First-principles data

Compound, Theory, Minimum adsorbate–surface C–Ir distance [Å], Length of the longest C-C bond within the adsorbed species [Å]
CHCHCCCHCHC adsorbed on Ir(100), rev-vdW-DF2, 1.91, 1.48